Computed values

tetragonal tin monoxide, -2.25% biaxial strain in the (001) plane, other dimensions held by PBE+D3(BJ) (remark: without LO-TO splitting) => maximum zone-center phonon frequency (no LO-TO splitting) 490 cm^-1
MgS [P63mc], -0.5% uniaxial strain along [1-100] by PBEsol+D3 => conduction-band effective mass 0.25 m_e
ordered Sn$_{0.1}$Ge$_{0.9}$ [Imm2], -1% biaxial strain in the (100) plane by GFN1-xTB (tight binding) => average DOS within approximately ±0.2 eV of the Fermi level 0.040 states/eV per atom
Si2N2O [Cmc21], -3.6% biaxial strain in the (010) plane by PET-OMAD-S+D3(BJ) (machine-learned potential) (remark: without LO-TO splitting) => maximum zone-center phonon frequency (no LO-TO splitting) 1089 cm^-1